DFT results

We ran LAK on r2SCAN geometries on an In atom (bonded to 5 O; 3.42 Å from the defect) at an O vacancy holding two H (charge +2; as one H on metal and a hydroxyl; the missing O was bonded to 2 In and 1 Ga; nearest metals Ga at 1.8 Å, In at 2.1 Å, In at 3.0 Å, Ga at 3.7 Å and Ga at 3.7 Å) in amorphous InGaZnO₄ (remark: such values missed their lab check, which had only other elements; a learned potential made the glass) and found that its ¹¹⁵In NQCC (C_Q) is 122 MHz.